First-principles data

* Sc2Te3 (010) surface (space group P2_1/m, No. 11), 4.1 Å thick film: HSE12s calculated E_gap 2.1 eV
* D03 Fe3Ga (space group Fm-3m, No. 225), nickel substitutional on iron (Ni(Fe)) (next to 8 Fe), 1 of 24 replaced: BEEF-vdW D(E) averaged from about 0.4 eV below to about 0.4 eV above EF 1.003 states/eV per atom, degree of spin polarisation around EF -49.52 %, net spin magnetization integrated over the cell 49.94 μ_B, maximum local spin moment 2.427 μ_B